Calculated properties

hydroxylated α-cristobalite SiO2(101) (4.9 OH/nm², single silanols), etch step (*O)SiF3 + NH3(g) → *OH + SiF3(NH2)(g) (NH3 breaking the last Si-O back bond; once the site has reacted with 2 HF), 1.63 nm² cell
functional: transition-state theory on HSE06-D3(BJ)//r2SCAN+rVV10 with a CCSD(T) cluster correction
remark: r2SCAN+rVV10 missed its lab check on barriers; a higher saddle may lie on the way; a lower path may exist
log10 of the rate of crossing the barrier in s⁻¹ (from the gas at 1 Torr, per free site, 25 °C): -13.9
log10 of the rate of crossing the barrier in s⁻¹ (from the gas at 1 Torr, per free site, 250 °C): -7.3
log10 of the rate of crossing the barrier in s⁻¹ (from the gas at 1 Torr, per free site, 600 °C): -3.7
log10 of the rate constant of crossing the barrier in s⁻¹ (from the adsorbed state, 25 °C): -13.4
log10 of the rate constant of crossing the barrier in s⁻¹ (from the adsorbed state, 250 °C): -1.9
log10 of the rate constant of crossing the barrier in s⁻¹ (from the adsorbed state, 600 °C): 4.2

clean strained Si(001)-(2×1), ε_∥ = +1.5%, reaction Ge2H6(g) → GeH3* + GeH3* (dissociative adsorption; the two halves go to facing atoms of two dimer rows) at whichever two nearby dimer atoms give the lowest path (bare Si and bare Si), 2.44 nm² cell
functional: transition-state theory on RPBE//r2SCAN+rVV10
remark: r2SCAN+rVV10 missed its lab check on barriers; a barrierless path may exist; a spin crossing wasn't calculated; the path was followed in a higher electronic state
log10 of the rate of crossing the barrier in s⁻¹ (from the gas at 1 Torr, per free site, 400 °C): -4.1
log10 of the rate of crossing the barrier in s⁻¹ (from the gas at 1 Torr, per free site, 600 °C): -2.6
log10 of the rate of crossing the barrier in s⁻¹ (from the gas at 1 Torr, per free site, 800 °C): -1.6
log10 of the rate of crossing the barrier in s⁻¹ (from the gas at 1 Torr, per free site, 1000 °C): -0.9

clean Ge(001)-(2×1) with its surface layer replaced by Si, reaction SiH2Cl2(g) → SiH2Cl* + Cl* (dissociative adsorption; the two halves go to the two atoms of one dimer) at whichever two nearby dimer atoms give the lowest path (bare Si and bare Si), 2.56 nm² cell
functional: transition-state theory on RPBE//r2SCAN+rVV10
remark: r2SCAN+rVV10 missed its lab check on barriers
log10 of the rate of crossing the barrier in s⁻¹ (from the gas at 1 Torr, per free site, 300 °C): -1.5
log10 of the rate of crossing the barrier in s⁻¹ (from the gas at 1 Torr, per free site, 400 °C): -1.1
log10 of the rate of crossing the barrier in s⁻¹ (from the gas at 1 Torr, per free site, 500 °C): -0.8

otherwise hydrogen-covered germanium (001)-(2×1) surface, reaction Ge2H6(g) → Ge2H5* + H* (dissociative adsorption) at the two atoms of one dimer (bare Ge and bare Ge), 2.56 nm² cell
functional: transition-state theory on HSE06-D3(BJ)//r2SCAN+rVV10 with a ωB97M-V cluster correction
remark: r2SCAN+rVV10 missed its lab check on barriers
log10 of the rate of crossing the barrier in s⁻¹ (from the gas at 1 Torr, per free site, 300 °C): 0.0
log10 of the rate of crossing the barrier in s⁻¹ (from the gas at 1 Torr, per free site, 400 °C): 0.2
log10 of the rate of crossing the barrier in s⁻¹ (from the gas at 1 Torr, per free site, 500 °C): 0.4
log10 of the rate constant of crossing the barrier in s⁻¹ (from the adsorbed state, 300 °C): 5.7
log10 of the rate constant of crossing the barrier in s⁻¹ (from the adsorbed state, 400 °C): 6.6
log10 of the rate constant of crossing the barrier in s⁻¹ (from the adsorbed state, 500 °C): 7.4